Calculated properties

With HISS, we obtain for an In vacancy near the Al2O3/As-terminated In0.5Ga0.5As(001) interface (2.3 Å into the In0.5Ga0.5As from interface 2, the lower As-terminated (001) face of In0.5Ga0.5As against Al2O3, at a site bonded to 4 As) (remark: one site in one model; one charge is only metastable; the defect moves or rebonds away from this site; includes a wider rearrangement of the stack; the same calculation in HSE06 missed its lab check) a +1/-2 CTL relative to the In0.5Ga0.5As VBM of 0.85 eV.